Calculated properties

formula, space group, system, method, remark, calculated gap at the face [eV]
Sr3Nd4O9, Cc, face: (0 1 0), a search for surface states (r²SCAN), may differ on a face or cut of like energy; 4f levels left out, 2.89
Bi3O4Cl, C2/c, -, a search for surface states (r²SCAN), -, 2.95